Simulation summary

Calculations on a free-standing [0001] NW (diameter 0.44 nm) of Ti in No. 194 (periodic cell containing 4 atoms) with r²SCAN (remark: a lower magnetic state may have been missed; magnetic here, unlike the bulk, perhaps spuriously; another spin state competes) yield a highest atom-resolved magnetic moment of 0.64 μB, a min. on-site moment μ_min (negative if antiparallel to μ_max) of 0.01 μB and a signed sum of atomic magnetic moments in the 4-atom cell of 1.93 μB.